Calculated properties

BiInF6 [P3] by optPBE-vdW (remark: doubtful: it includes the strain energy of another functional's geometry) -> energy relative to the R-3 order 2.303 meV/atom